When the initial uptake of bis(ethylbenzene)molybdenum after the inhibitor pyridine (100 Pa; a layer with a one-molecule gap in each cell wherever it stays) on TiN(100) (bare) versus OH-terminated a-Al₂O₃ at 7.2 per nm² (precursor gas at 10 Pa) is calculated with transition-state theory on optB88-vdW//r²SCAN+rVV10 (no better than guessing on published processes) (remark: r2SCAN+rVV10 missed its lab check on sticking probabilities; first steps on ideal surfaces, not a film's selectivity; one patch of a glass that a learned potential made; the limits are for a further step that takes 1 s or no time; the slab has a lower form; this approach missed its lab check on selectivity; uptake on Al2O3 may be too low; uptake on TiN(100) is rough), the lower limit of lg(r_TiN(100)/r_Al₂O₃) at 150 °C is -20.3, the lower limit of lg(r_TiN(100)/r_Al₂O₃) at 250 °C is -10.9, the lower limit of lg(r_TiN(100)/r_Al₂O₃) at 350 °C is -9.0, the upper-bound log10 uptake-rate ratio TiN(100)/Al₂O₃ at 150 °C is -13.2, the upper-bound log10 uptake-rate ratio TiN(100)/Al₂O₃ at 250 °C is -8.1 and the upper-bound log10 uptake-rate ratio TiN(100)/Al₂O₃ at 350 °C is -4.5.
We ran harmonic transition-state theory on r²SCAN+rVV10//rev-vdW-DF2 on the reaction Si2H6* → 2 SiH3* on Rh(111) precovered with 4.0 Cl per nm² (1.01 nm² cell) (remark: the same calculation in rev-vdW-DF2 missed its lab check on clean surfaces' barriers; the path may rise further; any barrier to entering the layer is left out; only an estimate, as no saddle converged; the slab's lower magnetic state isn't used; further bonds break past the saddle) and found that its log₁₀ of the reaction probability per gas-surface collision at 300 °C, without blocking by the layer is 0.0.